Computed values

## (001) ZnAgPt₂Ba₂ surface (space group P4̄m2, #115)
r²SCAN results
electron work function: 1.9 eV

## HfPo₂ (space group P6₃mc, #186)
r²SCAN+D4 results
compression modulus: 23 GPa

## RuMg₇K₈F₂₄ (space group Pm3̄m, #221)
HSE06 results
computed E_g (with SOC): 4.43 eV

## Os₂La₅Si₂Sb₂O₃Br (space group Amm2, #38)
r²SCAN+rVV10 results
Wulff shape elongation: 1.05
flatness of the crystal's equilibrium form: 4.73
fractional area of the dominant set of symmetry-equivalent faces on the Wulff polyhedron: 72 %
weighted surface energy γ̄ (Wulff shape): 0.60 J m-2
E_form (5 nm NP): -1.929 eV/atom
degree of sphericity of the equilibrium crystal habit: 0.62

## CdMgSr₃Sb₂Te₂ (space group P3m1, #156)
r²SCAN+rVV10 results
compression modulus: 40 GPa

## AlIr₃FeLi (space group P6̄, #174), neutral missing Fe atom, Fe-rich conditions
r²SCAN results
formation enthalpy: 1.1 eV

## (103) Co₂BaP₂ surface (space group I4/mmm, #139), spin-unpolarized
r²SCAN results
electron work function: 3.5 eV

## (001) SnTe₃ surface (space group P4/mmm, #123)
RPBE results
E_ads(H) from RPBE: 0.34 eV
ΔE_OH* (RPBE): 0.63 eV
RPBE adsorption energy of H relative to that of OH: -0.29 eV

## GeSi₂Te₄S₂ (space group I4̄2d, #122)
r²SCAN results
formation energy per atom: -0.2 eV/atom

## Pr₁₀H₆Se₁₅ (space group P6₃/m, #176)
HSE06 results
remark: 4f levels left out
computed band gap E_g: 1.3 eV

## Zn₃BiBa₅KGe₅O₂₁ (space group P2, #3)
r²SCAN results
surface V_O formation energy: -0.98 eV

## Sn₃Ag₅PtLi₃ (space group P3m1, #156)
r²SCAN results
mass density: 8.73 g/cm³
E_compound − E_competing phases: 44 meV per atom
cohesive energy E_c: 3.15 eV/atom
electronic density of states at the Fermi level N(E_F): 0.24 per eV per atom